{"formula": "amorphous gallium-zinc oxide (1:2 Ga:Zn)", "case": "Zn atom (neighbours O at 1.94, 1.97, 1.99 and 2.02 Å; nearest metal Zn at 2.72 Å; 4.17 Å from the defect) at an O vacancy with one H 2.1 Å away (charge 0; as H on metal; the missing O was bonded to 1 Ga and 3 Zn; the metals nearest to the vacant site are Ga at 1.7 Å, Zn at 2.1 Å, Zn at 2.4 Å, Zn at 2.4 Å and Zn at 3.3 Å)", "xc": "HSE06 on r2SCAN geometries", "remark": "not checked against measurements; a learned potential made the glass; it may ionize in a larger cell; the isotropic part lacks core polarization; this form is never the stable one in HSE06", "⁶⁷Zn isotropic hyperfine parameter A_iso [MHz]": 25.9, "smallest-magnitude principal value of the ⁶⁷Zn hyperfine tensor [MHz]": 24.9, "zinc-67 principal hyperfine parameter A of intermediate magnitude [MHz]": 25.2, "⁶⁷Zn hyperfine tensor eigenvalue of greatest magnitude [MHz]": 27.7}